At the harmonic transition-state theory on optB88-vdW//rev-vdW-DF2 level, MoO₂F₂* → MoO₂F* + F* on Mo(110) precovered with 10.7 CO/nm² (lateral cell area: 1.12 nm²) (remark: the same calculation in rev-vdW-DF2 missed its lab check on clean surfaces' barriers; the barrier may be too high, as the path starts above the reactants' lowest state; the layer rearranges into a higher form than its reference, and a lower one may exist; any barrier to entering the layer is left out; may be too fast, as any rise to the separated fragments isn't counted) shows a log10 of the probability of reaction per impinging gas molecule at 300 °C, provided the layer does not block it of -0.1.

According to harmonic transition-state theory on optB88-vdW//rev-vdW-DF2, the elementary step CH₃CH₂OH* ⟶ CH₃CH₂O* + H* on a Rh(111) surface precovered with hexafluoroacetylacetonate at 1.3 nm⁻² (1.57 nm² cell, hfac: hexafluoroacetylacetonate) (remark: the same calculation in rev-vdW-DF2 missed its lab check on clean surfaces' barriers; any barrier to entering the layer is left out) has a log10 of the probability of reaction per impinging gas molecule at 300 °C, provided the layer does not block it of -1.4.

At the harmonic transition-state theory on optB88-vdW//rev-vdW-DF2 level, the reaction Ru(hfac)2(CO)2* → Ru(hfac)2(CO)* + CO* on Ru(0001) precovered with 3.8 NH per nm² (1.59 nm² cell, hfac: hexafluoroacetylacetonate) (remark: the same calculation in rev-vdW-DF2 missed its lab check on clean surfaces' barriers; any barrier to entering the layer is left out; may be too fast, as any rise to the separated fragments isn't counted) shows a log10 of the probability of reaction per impinging gas molecule at 300 °C, provided the layer does not block it of 0.0.

At the harmonic transition-state theory on r2SCAN+rVV10//rev-vdW-DF2 level, CH₃OH* → CH₂OH* + H* on EtCp-precovered Ir(111) (1.9 EtCp/nm²) (lateral cell area: 1.61 nm²) (remark: the same calculation in rev-vdW-DF2 missed its lab check on clean surfaces' barriers; any barrier to entering the layer is left out) shows a log10 of the probability of reaction per impinging gas molecule at 300 °C, provided the layer does not block it of -3.0.